Calculated properties

According to r2SCAN+D3(BJ)-ATM, an antimony-for-molybdenum substitution (SbMo) (site 2 of 2) in orthorhombic WMo₃S₈ [Imm2] (1 in every 6 substituted) (remark: doubtful) has a total spin magnetic moment of the cell of 0.092 μB and a maximum local spin moment of 0.021 μB.